Calculations on a neutral H_i center in Ge3C2 (space group Imm2, #44) (30-atom supercell) with r2SCAN meta-GGA yield a maximum host-atom displacement of 0.482 Å.
Calculations on ZrTaN3 (space group Pnma) with PET-MAD-S 1.6 (machine-learned potential) (remark: without LO-TO splitting) yield a highest-frequency Γ mode without LO–TO splitting of 765 cm⁻¹.